Computed values

Calculations on Al₂SrS₄ (I422) (+0.8% biaxial strain in the (110) plane) with PBEsol yield a total (electronic + ionic) dielectric constant of 9.6.